crystal; symmetry; case; theory; remark; result
Al; Fm-3m; (001) surface, 6.0 Å film; GGA-PBEsol; doubtful; electronic density of states near the Fermi level (within about 0.2 eV) 0.370 states/eV per atom
oP10-FeB4; -; (010) surface, film 10.6 angstroms in thickness; DFT-LDA; doubtful; electronic density of states near the Fermi level (within about 0.2 eV) 0.267 states/eV per atom
Co3Ag; Pmmn; -; LDA (VWN); -; "electronic density of states near the Fermi level (within about 0.2 eV) 1.185 states/eV per atom; degree of spin polarisation around EF -73.80 %; largest atomic spin magnetic moment 1.692 Bohr magnetons"
Co2 In1 Sb1; C2/m, #12; (100) surface, film 6.0 angstroms in thickness; GGA-PBEsol; -; electronic density of states near the Fermi level (within about 0.2 eV) 1.097 states/eV per atom
fcc Ru; -; -; r²SCAN+rVV10; -; "electronic density of states near the Fermi level (within about 0.2 eV) 1.019 states/eV per atom; Fermi velocity averaged over the Fermi surface 7.179 10⁵ m/s"
body-centered cubic Nb; -; -; PW91; -; "electronic density of states near the Fermi level (within about 0.2 eV) 1.538 states/eV per atom; Fermi velocity averaged over the Fermi surface 5.535 10⁵ m/s"
S3 Se1 Sn1 Ta1; Pm, #6; nanosheet, 2L; rev-vdW-DF2; -; electronic density of states near the Fermi level (within about 0.2 eV) 0.389 states/eV per atom
Ge1 Mo1 Si3 W1; Amm2, #38; -; r²SCAN; -; electronic density of states near the Fermi level (within about 0.2 eV) 0.075 states/eV per atom
C2 Hf1 Zr1; P4/mmm, #123; (110) surface, film 4.6 angstroms in thickness; GGA-PBE; doubtful; electronic density of states near the Fermi level (within about 0.2 eV) 0.068 states/eV per atom
lautite (CuAsS); Pnma, #62; (010) surface, film 3.8 angstroms in thickness; DFT-LDA; -; electronic density of states near the Fermi level (within about 0.2 eV) 0.168 states/eV per atom
epsilon-TiO; -; -; DFT-LDA; doubtful; electronic density of states near the Fermi level (within about 0.2 eV) 0.140 states/eV per atom
As2 Co2 Sr1; I4/mmm, #139; (101) surface, film 11.3 angstroms in thickness; GGA-PBE; -; "electronic density of states near the Fermi level (within about 0.2 eV) 0.740 states/eV per atom; largest atomic spin magnetic moment 0.004 Bohr magnetons"
Cu; Fm-3m; (110) surface, 13.9 Å film; PBE+D3(BJ); -; electronic density of states near the Fermi level (within about 0.2 eV) 0.290 states/eV per atom
MoRu; P-6m2; (11-20) surface, 8.2 Å film; GGA-PBE; -; electronic density of states near the Fermi level (within about 0.2 eV) 1.017 states/eV per atom
Ag1 Li1; P63/mmc, #194; (10-10) surface, film 7.6 angstroms in thickness; GGA-PBE; -; electronic density of states near the Fermi level (within about 0.2 eV) 0.316 states/eV per atom
L10 NiPt; P4/mmm, #123; (110) surface, film 5.8 angstroms in thickness; GGA-PBE; -; "electronic density of states near the Fermi level (within about 0.2 eV) 1.689 states/eV per atom; degree of spin polarisation around EF -47.32 %; largest atomic spin magnetic moment 0.846 Bohr magnetons"
Nb1 Si4 W1; -; thin film exposing the (010) face, ~12 Å thick ({001} of the parent tetragonal lattice), outermost Si replaced by As; GGA-PBEsol; -; electronic density of states near the Fermi level (within about 0.2 eV) 0.396 states/eV per atom
GdScSi2; Amm2; (010) surface, 8.3 Å film; r²SCAN; -; "electronic density of states near the Fermi level (within about 0.2 eV) 0.618 states/eV per atom; degree of spin polarisation around EF 13.48 %; largest atomic spin magnetic moment 7.266 Bohr magnetons"
Hf1 Zr1; -; thin film exposing the (11-20) face, about 8 Å thick, with magnesium in place of the outermost hafnium; GGA-PBEsol; -; electronic density of states near the Fermi level (within about 0.2 eV) 1.151 states/eV per atom
Al2 Ta1 Ti1; Pmmm, #47; (110) surface, film 9.3 angstroms in thickness; GGA-PBEsol; -; electronic density of states near the Fermi level (within about 0.2 eV) 0.909 states/eV per atom
hcp Au; -; (0001) surface, film 7.3 angstroms in thickness; GGA-PBE; -; electronic density of states near the Fermi level (within about 0.2 eV) 0.320 states/eV per atom
Fe; Fm-3m, #225; (110) surface, film 6.0 angstroms in thickness; GGA-PBEsol; doubtful; electronic density of states near the Fermi level (within about 0.2 eV) 1.972 states/eV per atom
Hf1 N2 Ti1; Pmmn, #59; -; GGA-PBE; -; "electronic density of states near the Fermi level (within about 0.2 eV) 0.378 states/eV per atom; G_Hill 161.6 GPa; E_Hill 400.4 GPa; isotropic Poisson ratio (VRH) 0.239; longitudinal sound speed in the polycrystalline material 6.935 km/s; polycrystalline transverse sound velocity 4.062 km/s"
B27 TiSi; -; (100) surface, film 6.5 angstroms in thickness; GGA-PBE; doubtful; electronic density of states near the Fermi level (within about 0.2 eV) 0.581 states/eV per atom